1. SnS2 (Fd-3m), Mo replacing Sn (MoSn), 1 of 16 replaced: vdW-DF-cx total spin moment per cell 2 μB, largest single-site spin moment (m_max) 1.361 μB
2. Ca2RuRhO6 (C2/m), (110) face, d_slab = 8.9 Å: DFT (PBEsol) (remark: doubtful) DOS within ~0.2 eV of EF 0.504 states/eV per atom, spin polarisation near the Fermi level -0.46 %, largest single-site spin moment (m_max) 0.535 μB
3. Hf3Se4Te2 (P3m1), neutral Se vacancy (site 3 of 4), 36-atom cell: r2SCAN+D3(BJ) average outward relaxation of the first-neighbor shell around the defect 0.022 Å, largest displacement magnitude among host-lattice atoms 0.027 Å
4. Mg2ZnS2Se (Cmc21), (110) face, d_slab = 18.0 Å: DFT-LDA conduction band minimum below the vacuum level 3.73 eV
5. LaInPo2 (Amm2): PET-MAD-S 1.6 (machine-learned potential) bulk modulus K 44 GPa
6. Ni4Cu5 (I4/mmm), (101) face, d_slab = 9.5 Å: hybrid DFT (HSE06) (remark: doubtful: it includes the strain energy of another functional's geometry) specific surface energy 1.21 J/m2
7. Ba3SiCl2 (Immm), Se substituting for Cl, 1 in 10: DFT (PBEsol) (remark: doubtful: it relaxed to a cell whose proportions differ from the given one's by over 8%) substitutional energy 0.33 eV
8. Fe (Fm-3m), (111) surface, 11.8 Å film: MEAM (force field) specific surface energy 2.09 J/m2 [lab value: Fe (bcc, Im-3m): mean surface energy = 2.1 J/m²]
9. CdO (Fm-3m): DFT (PBEsol) (remark: doubtful: two programs disagree under PBEsol) refractive index at a wavelength of 193 nm 2.034 [lab value: refractive index = 2.49 (at 670.8 nm, 298 K)]
10. Hf2TiInC (P2/m): DFT (r2SCAN) a-axis length 4.245 Å, length of lattice vector b 4.503 Å, c lattice constant 4.504 Å
11. CuAl2O4 spinel, Nb replacing Al (NbAl), 1 of 8 replaced: DFT (r2SCAN) substitutional energy 0.05 eV
12. Mg5Sc3 (Cmmm), Zr substituting for Sc (14-fold site), 1 in 12: vdW-DF2 DOS within ~0.4 eV of EF 0.907 states/eV per atom